Cu2CdGeTe3S (space group Cm) / r²SCAN+rVV10 / hydrostatic pressure coefficient of the energy gap: 21.4 meV/GPa / theoretical dE_g/d ln V: -1.27 eV / theoretical derivative of the smallest direct gap with respect to ln V: -2.99 eV / B: 59.3 GPa
Ta3Nb2Au2 (space group P-1) / r2SCAN / width of the energy range where the principal components of Re ε differ in sign: 0.00 eV / mean ε2 over 800–2500 nm (interband only, no Drude term): 62
B20 PtAl (space group P213) / r2SCAN / Bader volume averaged over Pt sites: 24.0 Å3 / Bader volume averaged over Al sites: 5.0 Å3
Sr8RhZn2 (space group C2/m) / r²SCAN+rVV10 / Bader volume averaged over Sr sites: 40.1 Å3 / Bader volume averaged over Rh sites: 53.2 Å3 / Bader volume averaged over Zn sites: 50.5 Å3
FeAl2Br8 (space group C2/m) / r²SCAN+U+rVV10 shifted to the HSE06 gap / index of refraction along b at a wavelength of 589 nm: 1.83 / principal index of refraction at λ = 589 nm with vibration direction 22° from c: 1.89 / refractive index at 589 nm in a direction 19° from the a axis: 1.89
C10H9CuN3O6PV (space group P-1) / r²SCAN+rVV10 / electron occupation of the 3d subshell per copper atom: 9.2 / barycentre of the filled part of the Cu 3d band referenced to the valence band edge Ev: -2.30 eV / electron occupation of the 3d subshell per vanadium atom: 3.0 / barycentre of the filled part of the V 3d band referenced to the valence band edge Ev: -4.22 eV / electron occupation of the 2p subshell per carbon atom: 2.7 / barycentre of the filled part of the C 2p band referenced to the valence band edge Ev: -5.24 eV
Sn7Te10 (space group R-3m) / r²SCAN+rVV10 / plasma frequency ωp: 2.82 eV / root-mean-square Fermi velocity: 4.48 ×10⁵ m/s / ρ0λ product: 30.9 ×10⁻¹⁶ Ω m² / ωp,min: 2.18 eV / Drude plasma energy (maximum over directions): 3.09 eV / product of resistivity and electron mean free path along the most favourable axis: 26.7 ×10⁻¹⁶ Ω m²
C4H10Cl2S2Zn (space group P21/c) / r²SCAN + SOC / Eg (r2SCAN+SOC): 5.14 eV
TaPd6Au5 (space group Cmmm) / r2SCAN / Bader volume averaged over Ta sites: 12.6 Å3 / Bader volume averaged over Pd sites: 15.4 Å3 / Bader volume averaged over Au sites: 17.6 Å3
EuGa4 (space group I4/mmm) / r2SCAN / Eu-5d N(EF) per eV per Eu atom: 0.17 / Eu-4f N(EF) per eV per Eu atom: 0.34 / Ga-4s N(EF) per eV per Ga atom: 0.042 / Ga-4p N(EF) per eV per Ga atom: 0.16
Co3Rh (space group Pmm2) / r2SCAN / Rh magnetic moment: 0.84 μ_B
CaSnF6 (space group R-3) / r2SCAN / Vzz at the F nucleus: 11.8 ×10²¹ V/m² / F quadrupolar asymmetry parameter ηQ: 0.05
LiPtI4 (space group P21/c) / r²SCAN+rVV10 / Vzz at the Li nucleus: 0.02 ×10²¹ V/m² / Li quadrupolar asymmetry parameter ηQ: 0.51 / Li NQCC (absolute value): 0.019 MHz / Li NQR frequency ν_NQR (highest line): 0.010 MHz
YPd4Au8 (space group I4/mmm) / r2SCAN / E_f: -0.29 eV per atom
Fr3Ca2H7 (space group I4/mmm) / HSE06 / theoretical VBM–CBM gap: 3.75 eV
Sc2VFe3 (space group P63/mmc) / r²SCAN + SOC / net spin magnetization: 0.33 T